{"compound": "TaRuNiAl", "space_group": "P4mm, No. 99", "method": "DFT (PBE)", "average DOS within approximately ±0.2 eV of the Fermi level [states/eV per atom]": 0.876, "average Fermi velocity [10⁵ m/s]": 3.121}